First-principles data

A slab cut parallel to the (001) plane of ClNdTe (about 8 Å thick, with S for the outermost Te) was studied in DFT (PBEsol), where its electron affinity (EA) equals 5.3 eV.